First-principles data

## monoclinic Ag4CdGe2S7 (Cc, monoclinic)
r2SCAN+rVV10, harmonic results
r2SCAN+vdW rms vibrational amplitude of Ge per Cartesian direction at 298 K: 0.119 angstrom